Calculated properties

DFT-r2SCAN run on AlGa3N4 (P-43m) (remark: doubtful: it includes the strain energy of another functional's geometry) finished: energy of mixing from GaN and AlN in the F-43m structure = 0.279 meV/atom